DFT results

With r²SCAN, we obtain for Ag₂Ge₄HfNb (space group #99) a number of electrons in occupied 4s states per Ge atom of 1.4, a normalized first moment of the occupied Ge 4s projected density of states about E_F of -8.95 eV, a number of electrons in occupied 4p states per Ge atom of 2.8 and a normalized first moment of the occupied Ge 4p projected density of states about E_F of -3.53 eV.
With r²SCAN, we obtain for CsCl-type InLa (remark: metallic, and in good metals electrons carry most of the heat) an electronic thermal conductivity LσT at room temperature (Wiedemann–Franz) of 16 W/m·K, a B/G of 2.33, a v_l of 3.46 km s⁻¹, a v_t of 1.81 km s⁻¹, an average sound velocity of 2.02 km s⁻¹, a Θ_D of 192 K and a lower limit of lattice thermal conductivity of 0.40 W/m·K.
Calculations on Ba7Al4Ge9 (space group Fmm2) with r²SCAN yield a C11 of 79.0 GPa, a C12 of 23.3 GPa, a C13 of 22.3 GPa, a C22 of 87.5 GPa, a C23 of 20.3 GPa and a C33 of 73.1 GPa.
With r²SCAN, we obtain for NbTa₆W₃ (space group #11) a closest Ta–W contact distance of 2.77 Å, a closest Ta–Nb contact distance of 2.83 Å and a shortest Ta–Ta distance of 2.83 Å.